Computed values

[DFT-r2SCAN] tetragonal Pd2AgZn9 in P4/mmm: resistivity times mean free path along worst axis = 10.1 ×10⁻¹⁶ Ω m²
[DFT-r2SCAN] monoclinic HfTiNb in C2/m: resistivity times mean free path along worst axis = 16.9 ×10⁻¹⁶ Ω m²
[DFT-r2SCAN] rhombohedral Hf2S3 in R-3: resistivity times mean free path along worst axis = 88.4 ×10⁻¹⁶ Ω m²
[DFT-r2SCAN] trigonal SrCaZn2Ga2 in P-3m1: resistivity times mean free path along worst axis = 23.6 ×10⁻¹⁶ Ω m²
[DFT-r2SCAN] Fe2Co4Ge2C in I4/mmm: resistivity times mean free path along worst axis = 66.4 ×10⁻¹⁶ Ω m²
[DFT-r2SCAN] tetragonal LaY6In in P4/mmm: resistivity times mean free path along worst axis = 37.2 ×10⁻¹⁶ Ω m², spin polarisation of current = 8 %
[DFT-r2SCAN] orthorhombic Sr6Au5As in Immm: resistivity times mean free path along worst axis = 37.3 ×10⁻¹⁶ Ω m²
[DFT-r2SCAN] orthorhombic Ti2RhPt5 in Pbam: resistivity times mean free path along worst axis = 20.8 ×10⁻¹⁶ Ω m²
[DFT-r2SCAN] orthorhombic SrCaPdGa in Amm2: resistivity times mean free path along worst axis = 43.1 ×10⁻¹⁶ Ω m²
[DFT-r2SCAN] tetragonal PdPtCuSn in I-4m2: resistivity times mean free path along worst axis = 13.9 ×10⁻¹⁶ Ω m²
[DFT-r2SCAN] monoclinic Y4NSeS2 in P2/m: resistivity times mean free path along worst axis = 34.7 ×10⁻¹⁶ Ω m²
[DFT-r2SCAN] trigonal CaYCu2Ge2 in P-3m1: resistivity times mean free path along worst axis = 101 ×10⁻¹⁶ Ω m²
[DFT-r2SCAN] tetragonal La5Zn4In in P4/mmm: resistivity times mean free path along worst axis = 21.7 ×10⁻¹⁶ Ω m², spin polarisation of current = -5 %
[DFT-r2SCAN] monoclinic Cr2Rh6Pd in C2/m: resistivity times mean free path along worst axis = 9.99 ×10⁻¹⁶ Ω m², spin polarisation of current = 60 %
[DFT-r2SCAN] rhombohedral Y3NbAl8 in R3m: resistivity times mean free path along worst axis = 46.7 ×10⁻¹⁶ Ω m²
[DFT-r2SCAN] hexagonal Hf3Au2In3 in P-62m: resistivity times mean free path along worst axis = 30.9 ×10⁻¹⁶ Ω m²
[DFT-r2SCAN] hexagonal YZrPd4Al2 in P-6m2: resistivity times mean free path along worst axis = 19.3 ×10⁻¹⁶ Ω m²
[DFT-r2SCAN] orthorhombic Mn5Fe5Si6 in Amm2: resistivity times mean free path along worst axis = 27.0 ×10⁻¹⁶ Ω m², spin polarisation of current = 74 %
[DFT-r2SCAN] monoclinic La2Pd2Cu3 in C2/m: resistivity times mean free path along worst axis = 37.7 ×10⁻¹⁶ Ω m²
[DFT-r2SCAN] orthorhombic Y2IrPdAl4 in Amm2: resistivity times mean free path along worst axis = 22.7 ×10⁻¹⁶ Ω m²
[DFT-r2SCAN] hexagonal V4MoS8 in P63/mmc: resistivity times mean free path along worst axis = 306 ×10⁻¹⁶ Ω m², spin polarisation of current = 25 %
[DFT-r2SCAN] orthorhombic CaLa2Pd in Pnma: resistivity times mean free path along worst axis = 43.4 ×10⁻¹⁶ Ω m², spin polarisation of current = -5 %
[DFT-r2SCAN] tetragonal Ni2Rh4IrPt in P4/mmm: resistivity times mean free path along worst axis = 9.71 ×10⁻¹⁶ Ω m², spin polarisation of current = -34 %
[r2SCAN+U] tetragonal BaTi2Nb2O6 in P4/mmm: resistivity times mean free path along worst axis = 180 ×10⁻¹⁶ Ω m²
[DFT-r2SCAN] orthorhombic La3CuAg3 in Imm2: resistivity times mean free path along worst axis = 24.5 ×10⁻¹⁶ Ω m², spin polarisation of current = -20 %
[DFT-r2SCAN] hexagonal CeIr3B2 in P6/mmm: resistivity times mean free path along worst axis = 31.5 ×10⁻¹⁶ Ω m², spin polarisation of current = -29 %
[DFT-r2SCAN] CrMnGa in I4mm: resistivity times mean free path along worst axis = 29.7 ×10⁻¹⁶ Ω m²
[DFT-r2SCAN] orthorhombic Lu2AlSi2 in Immm: resistivity times mean free path along worst axis = 25.3 ×10⁻¹⁶ Ω m²
[DFT-r2SCAN] rhombohedral MgAuZnGa in R3m: resistivity times mean free path along worst axis = 16.3 ×10⁻¹⁶ Ω m²
[DFT-r2SCAN] PdPt14Cu in Amm2: resistivity times mean free path along worst axis = 11.2 ×10⁻¹⁶ Ω m²
[DFT-r2SCAN] tetragonal BaAu6Al in P4/mmm: resistivity times mean free path along worst axis = 15.5 ×10⁻¹⁶ Ω m²
[DFT-r2SCAN] Ba2Pd3As5 in Ibam: resistivity times mean free path along worst axis = 44.3 ×10⁻¹⁶ Ω m²